Calculated properties

Q: What does DFT-r2SCAN give for Ca2MgPt4Sb3 [P-4m2]?
A: The average QTAIM atomic volume of Ca is 14.7 Å³, the average QTAIM atomic volume of Mg is 6.3 Å³, the average QTAIM atomic volume of Pt is 28.1 Å³ and the average QTAIM atomic volume of Sb is 23.4 Å³.

Task: estimate the DFT-r2SCAN result for Li3Zn2Sn4 [P6_3/mmc].
Answer: Fermi-level DOS including spin-orbit effects 0.20 per eV per atom